* a shorted capacitor of tetragonal (P4mm) PbTiO3 (001) between Ru-ended RuAl(001) electrodes, 17 cation planes thick, ending in PbO, CsCl-type RuAl strained to fit the film, abrupt single-domain model, planes counted from the interface that the polarization points away from: r²SCAN+rVV10 (remark: not checked against measurements; the electrode is strained by up to 8.0%) mean Bader charge per cation in cation plane 7 1.42 e, mean Bader charge per cation in cation plane 8 2.28 e, mean Bader charge per cation in cation plane 9 1.42 e, mean Bader charge per cation in cation plane 10 2.28 e, mean Bader charge per cation in cation plane 11 1.42 e, mean Bader charge per cation in cation plane 12 2.28 e
* amorphous 1:3:2 indium-gallium-zinc oxide, O atom (neighbours Zn at 1.99 Å (which has 5 O), Zn at 2.00 Å (4 O), Zn at 2.05 Å (4 O), In at 2.19 Å (5 O); 3.87 Å from the defect) at an O vacancy holding one H (charge 0; as H on metal; the missing O was bonded to 1 In and 3 Ga; nearest metals Ga at 1.7 Å, In at 2.2 Å, Ga at 2.3 Å, Ga at 2.4 Å and Ga at 3.0 Å): HSE06 on r²SCAN geometries (remark: not checked against measurements; a learned potential made the glass; this form is never the stable one in HSE06) isotropic hyperfine interaction constant of the ¹⁷O nucleus -26.4 MHz, ¹⁷O hyperfine tensor eigenvalue closest to zero -19.1 MHz, ¹⁷O hyperfine principal value (intermediate in magnitude) -19.2 MHz, oxygen-17 principal hyperfine parameter A of largest magnitude -41.0 MHz
* gas-phase reaction Hf(NEtMe)(OMe)3 → Hf(NEtMe)(OMe)2 + OMe: a collision-limit estimate on CCSD(T)//PBE0-D3(BJ) (remark: not checked against measurements) upper limit of log10 k∞ (k∞ in s⁻¹) at 200 °C -36.1, upper limit of log10 k∞ (k∞ in s⁻¹) at 300 °C -26.4, upper limit of log10 k∞ (k∞ in s⁻¹) at 400 °C -19.7
* CHCHCCCH2CHC adsorbed on Ir(111): optB88-vdW//rev-vdW-DF2 (remark: the same calculation in rev-vdW-DF2 missed its lab check) formation energy relative to CH₄(g) and H₂(g) 6.43 eV
* delta-ZnCl₂ (100), reaction Zn(en)* + 2 Cl* → Zn vacancy + ZnCl2(en)(g) (en = ethylenediamine) at a top Zn atom (originally bonded to 4 Cl), in-plane supercell area: 1.82 nm2: ωB97M-V//r²SCAN+rVV10 (remark: not checked against measurements) energy to desorb the etch product 2.20 eV
* gas-phase dissociative ionization e⁻ + Ni(CO)3(thf) → Ni(CO)2(thf) + CO⁺ + 2 e⁻, thf: tetrahydrofuran: r²SCAN-D4//ωB97X-D3(BJ) (remark: not checked against measurements) thermodynamic energy threshold E_thr at 0 K 15.17 eV
* bare TiN(100) slab, bis(cyclopentadienyl)dihydridomolybdenum adsorbed on a full inhibitor layer of acetylacetone (enol) (bound by Hacac → C5H7O2* + ½ H2; 3.4 per nm²), 1.78 nm² periodic slab model: transition-state theory on optB88-vdW//r²SCAN+rVV10 (remark: not checked against measurements; with estimated vibrations) activation energy for molecular desorption from the Arrhenius equation at 250 °C 0.60 eV, log10(k_des/s⁻¹) for molecular desorption at 150 °C 9.9, log10(k_des/s⁻¹) for molecular desorption at 250 °C 11.3, log10(k_des/s⁻¹) for molecular desorption at 350 °C 12.2
* YAG (Y3Al5O12) (Ia-3d), Mo on Y's site: r²SCAN with HSE06 band edges highest stable charge state 3 e, lowest stable charge state -1 e